DFT results

## InAlGa2TeSe3 (Cm), ε_biax = +0.8% in the (100) plane
rVV10 results
lowest optical phonon at the zone centre (negative if imaginary): 44.41 cm⁻¹

## Ca2RuZn3 intermetallic (R-3m)
PET-MAD-S 1.6 (machine-learned potential) results
lowest optical phonon at the zone centre (negative if imaginary): 108.4 cm⁻¹

## GaAl2BSb4 (Pm)
HSE results
lowest optical phonon at the zone centre (negative if imaginary): 60.96 cm⁻¹

## Li2GaAlSe2S2 (C2)
MACE-MPA-0 (machine-learned potential) results
lowest optical phonon at the zone centre (negative if imaginary): 89.22 cm⁻¹